Within r2SCAN with semicore states, an O atom (bonded to 1 In and 2 Ga at 1.87 to 2.10 Å) in amorphous multicomponent oxide with In, Ga and Zn cations in a mole ratio of 1:4:1 (defect-free, quenched sample 8) (remark: such values missed their lab check; a learned potential made the glass) is found to have a ¹⁷O quadrupole coupling C_Q (eQV_zz/h) of 3.29 MHz. An O atom (neighbours In at 2.00 Å (which has 4 O), In at 2.12 Å (6 O), In at 2.16 Å (6 O); 2.0 Å from the defect) at an O vacancy (charge +2; the missing O was bonded to 3 In and 1 Zn; nearest metals In at 2.0 Å, Zn at 2.4 Å, In at 2.5 Å, In at 2.6 Å and Zn at 3.2 Å) in a-InZnO (In:Zn = 2:1) was studied in DFT-r2SCAN (remark: such values missed their lab check; a learned potential made the glass), where its ¹⁷O quadrupole coupling C_Q (eQV_zz/h) equals 5.38 MHz and its η (EFG) equals 0.85. Within HSE06 on r2SCAN geometries, an O atom (bonded to 2 In and 2 Zn; 3.58 Å from the defect) at interstitial H (charge -1; as a hydroxyl; nearest metals Zn at 2.6 Å, Zn at 2.6 Å, Zn at 2.6 Å, Ga at 2.6 Å and Zn at 2.8 Å) in amorphous multicomponent oxide with In, Ga and Zn cations in a mole ratio of 1:3:6 (remark: such values missed their lab check; a learned potential made the glass; it may ionize in a larger cell; metals trap two of the electrons, and in HSE06 such forms are almost never as stable as charge +1; includes a lasting rearrangement of the glass) is found to have a ¹⁷O quadrupole coupling C_Q (eQV_zz/h) of -2.04 MHz. Within DFT-r2SCAN, an O atom (bonded to 4 In; to 3 In and 1 Zn without the defect; 2.28 Å from the defect) at an O vacancy with one H 3.4 Å away (charge -1; as H on metal; the missing O was bonded to 3 In and 1 Zn; the metals nearest to the vacant site are In at 1.7 Å, In at 2.0 Å, In at 2.4 Å, In at 2.5 Å and Zn at 3.7 Å) in amorphous In-Zn oxide (In:Zn = 5:1) (remark: such values missed their lab check; a learned potential made the glass; the structure isn't a minimum in HSE06; it may ionize in a larger cell; metals trap two of the electrons, and in HSE06 such forms are almost never as stable as charge +1) is found to have a ¹⁷O quadrupole coupling C_Q (eQV_zz/h) of -3.79 MHz and a η (EFG) of 0.09. An O atom (bonded to 3 In and 1 Ga; 3.68 Å from the defect) at an O vacancy (charge +2; the missing O was bonded to 3 In and 1 Ga; nearest metals In at 2.1 Å, Ga at 2.4 Å, In at 2.5 Å, In at 2.7 Å and Ga at 3.3 Å) in a-InGaO (In:Ga = 3:1) was studied in HSE06 on r2SCAN geometries (remark: such values missed their lab check; a learned potential made the glass), where its ¹⁷O quadrupole coupling C_Q (eQV_zz/h) equals 2.25 MHz. An O atom (bonded to 3 In and 1 Zn; 3.37 Å from the defect) at interstitial H (charge +1; as a hydroxyl; nearest metals In at 2.5 Å, Ga at 2.6 Å, In at 2.7 Å, In at 2.7 Å and In at 2.7 Å) in amorphous multicomponent oxide with In, Ga and Zn cations in a mole ratio of 3:1:1 was studied in DFT-r2SCAN (remark: such values missed their lab check; a learned potential made the glass), where its ¹⁷O quadrupole coupling C_Q (eQV_zz/h) equals -1.20 MHz and its η (EFG) equals 0.58. Within LAK on r2SCAN geometries, an O atom (bonded to 2 In and 1 Ga at 1.82 to 2.14 Å) in a-InGaO (In:Ga = 2:1) (defect-free, quenched sample 5) (remark: such values missed their lab check; a learned potential made the glass) is found to have a ¹⁷O quadrupole coupling C_Q (eQV_zz/h) of 4.60 MHz. An O atom (bonded to 3 Ga; 3.01 Å from the defect) at an O vacancy holding one H (charge +1; as H on metal; the missing O was bonded to 3 In and 1 Ga; nearest metals Ga at 1.9 Å, In at 2.3 Å, In at 2.6 Å, In at 2.7 Å and Ga at 3.6 Å) in a-InGaO (In:Ga = 1:1) was studied in DFT-r2SCAN (remark: such values missed their lab check; a learned potential made the glass), where its ¹⁷O quadrupole coupling C_Q (eQV_zz/h) equals 6.98 MHz and its η (EFG) equals 0.18.